Calculated properties

Q: What does r2SCAN+rVV10 give for the reaction [C4H10O3Si]H* + Hf(NMe2)4 → [C4H10O3Si]Hf(NMe2)3* + HNMe2 (Hf(NMe2)4 = tetrakis(dimethylamido)hafnium) at a full inhibitor layer of butyltrihydroxysilane (bound by Si(nBu)(OH)3 + OH* → SiC4H11O3* + H2O; 4.2 per nm²), less one molecule per cell, on OH-terminated amorphous HfO2 (6.7 OH nm⁻²) (1.19 nm² supercell) (remark: one patch of a glass that a learned potential made; the reference layer relaxed to a lower form)?
A: The d(H–N) of the reacting pair at the TS is 1.63 Å, the d(Hf–O) of the reacting pair at the TS is 2.41 Å, the d(O–H) of the reacting pair at the TS is 1.04 Å and the d(Hf–N) of the reacting pair at the TS is 2.13 Å.